compound; space group; system; method; remark; result
Ni3ZnSr2Si4N2; C222, no. 21; -; DFT-HSE06; -; calculated E_g 0.00 eV
ZnBaTe2O7; Ama2, no. 40; -3% equibiaxial strain in (001), other strain components zero; DFT-PBEsol; without LO-TO splitting; top zone-centre optical mode 796 1/cm